First-principles data

Calculations on the ligand redistribution Zr(CH3)3Cl(g) + Al(CH3)3(g) → Zr(CH3)4(g) + Al(CH3)2Cl(g) with collision-limit rate theory on PW6B95-D3(BJ)//ωB97X-D3(BJ) (remark: not checked against measurements; no saddle was found, and the real rate may be far lower) yield a log10 of the upper-bound bimolecular rate constant in cm³/(molecule·s) at 100 °C (high-pressure limit) of -15.0, a log10 of the upper-bound bimolecular rate constant in cm³/(molecule·s) at 200 °C (high-pressure limit) of -13.6, a log10 of the upper-bound bimolecular rate constant in cm³/(molecule·s) at 300 °C (high-pressure limit) of -12.7 and a log10 of the upper-bound bimolecular rate constant in cm³/(molecule·s) at 400 °C (high-pressure limit) of -12.1. With collision-limit rate theory on ωB97M-V//ωB97X-D3(BJ), we obtain for the gas-phase protolysis ScCp2Cl + HBr → ScCp2Br + HCl (remark: this method missed its lab check on rates; no saddle was found, and the real rate may be far lower) a log10 of the upper-bound bimolecular rate constant in cm³/(molecule·s) at 100 °C (high-pressure limit) of -9.7, a log10 of the upper-bound bimolecular rate constant in cm³/(molecule·s) at 200 °C (high-pressure limit) of -9.7, a log10 of the upper-bound bimolecular rate constant in cm³/(molecule·s) at 300 °C (high-pressure limit) of -9.7 and a log10 of the upper-bound bimolecular rate constant in cm³/(molecule·s) at 400 °C (high-pressure limit) of -9.7. With collision-limit rate theory on PBE0-D3(BJ)//ωB97X-D3(BJ), we obtain for the ligand redistribution TiH2I2(g) + BH3(g) → TiH3I(g) + BH2I(g) (remark: not checked against measurements; no saddle was found, and the real rate may be far lower; the pair may be trapped as a complex) a log10 of the upper-bound bimolecular rate constant in cm³/(molecule·s) at 100 °C (high-pressure limit) of -25.9, a log10 of the upper-bound bimolecular rate constant in cm³/(molecule·s) at 200 °C (high-pressure limit) of -22.2, a log10 of the upper-bound bimolecular rate constant in cm³/(molecule·s) at 300 °C (high-pressure limit) of -19.8 and a log10 of the upper-bound bimolecular rate constant in cm³/(molecule·s) at 400 °C (high-pressure limit) of -18.1. With collision theory for hard spheres 5 Å across, we obtain for the gas-phase oxidative addition RhCp(CO) + HBr → RhHCpBr(CO) (remark: not checked against measurements; no saddle was found, and the real rate may be far lower; may be far slower at low pressure) a log10 of the upper-bound bimolecular rate constant in cm³/(molecule·s) at 100 °C (high-pressure limit) of -9.5, a log10 of the upper-bound bimolecular rate constant in cm³/(molecule·s) at 200 °C (high-pressure limit) of -9.5, a log10 of the upper-bound bimolecular rate constant in cm³/(molecule·s) at 300 °C (high-pressure limit) of -9.4 and a log10 of the upper-bound bimolecular rate constant in cm³/(molecule·s) at 400 °C (high-pressure limit) of -9.4.